1. (110)-oriented L21 AlCu2Zr surface: r2SCAN+rVV10 specific surface energy 2.12 J/m²
2. (100)-oriented cubic HfSi31 surface (I-43m, no. 217): r2SCAN meta-GGA (remark: may be polar) specific surface energy 1.40 J/m²
3. Ca2MgIr2 (Immm), (101) surface: r2SCAN meta-GGA specific surface energy 1.04 J/m²
4. (001)-oriented tetragonal SnTeY2 surface (P4/mmm, no. 123): r2SCAN+rVV10 specific surface energy 0.77 J/m²
5. (10-11)-oriented rhombohedral molybdenum diboride surface: r2SCAN+rVV10 specific surface energy 3.18 J/m²
6. (111)-oriented cubic LiSc2Tc surface (Fm-3m, no. 225), same orientation, cut at a different position: r2SCAN meta-GGA specific surface energy 1.29 J/m²
7. (0001)-oriented rhombohedral CuIO2Sr2 surface (R-3m, no. 166), same orientation, cut at a different position: r2SCAN+rVV10 (remark: may be polar) specific surface energy 1.29 J/m²
8. (111)-oriented tetragonal Mg2Si2Th surface (P4/mmm, no. 123): r2SCAN meta-GGA specific surface energy 1.08 J/m²
9. (112)-oriented orthorhombic Ir2MgY2 surface (Immm, no. 71): r2SCAN meta-GGA specific surface energy 1.30 J/m²
10. ScIn3 (I4/mmm), (112) surface: r2SCAN+rVV10 specific surface energy 0.96 J/m²
11. (110)-oriented cubic S15SbZn16 surface (I-43m, no. 217): r2SCAN meta-GGA specific surface energy 0.46 J/m²
12. (211)-oriented cubic FeSi31 surface (I-43m, no. 217), another termination, nonmagnetic calculation: r2SCAN meta-GGA (remark: may be polar) specific surface energy 1.43 J/m²